DFT results

Compound	Symmetry	Case	Functional	Remark	Result
W2B	I4/mcm	neutral hydrogen interstitial defect (H_i), tungsten-rich, 24 atoms/cell	DFT (LDA)	doubtful: it includes the strain energy of another functional's geometry	formation energy E_f 0.33 eV
LiTiO2	I41/amd	(001) surface, 4.2 Å film	DFT (PBEsol)	-	theoretical band gap 0.00 eV
CdZn2Te3	P3m1	Cu substituting for Zn (site 1 of 2), 1 in 8	DFT (PBE)	-	ΔE_sub 1.12 eV
HfTaN2	Amm2	-	DFT (PBE)	-	near-Fermi-level density of states (DOS, window half-width ≈ 0.4 eV) 0.315 states/eV per atom
sinoite (Si2N2O)	-	(110) face, 14.2 Å thick film	PBE+D2	doubtful: it includes the strain energy of another functional's geometry	γ_surf 1.96 J m⁻²
RuPdGe2	P21	(100) surface, 9.8 Å film	DFT (PBEsol)	-	VBM depth below vacuum 4.47 eV
cubic Laves phase ZrV2	-	neutral hydrogen interstitial defect (H_i), vanadium-rich, 24 atoms/cell	SevenNet-0 (machine-learned potential)	-	formation energy E_f -0.85 eV
InGa4As3Sb2	Cm	-	MACE-MPA-0 (machine-learned potential)	-	incompressibility 51 GPa